We ran r²SCAN on an In atom (bonded to 4 O; to 5 O without the defect; 3.62 Å from the defect) at an O vacancy holding one H (charge -1; as H on metal; the missing O was bonded to 2 In and 1 Zn; nearest metals In at 1.9 Å, Zn at 2.2 Å, In at 2.2 Å, Ga at 3.3 Å and Ga at 3.6 Å) in amorphous InGaZnO4 (remark: such values missed their lab check, which had only other elements; a learned potential made the glass; it may ionize in a larger cell; metals trap two of the electrons, and in HSE06 such forms are almost never as stable as charge +1; includes a lasting rearrangement of the glass; the sign means little, as η is near 1) and found that its indium-115 quadrupolar coupling C_Q is -189 MHz and its quadrupole asymmetry parameter η is 0.94.